Task: estimate the r²SCAN result for NbCo2B in P21/c.
Answer: magnetization M 0.0 μB per atom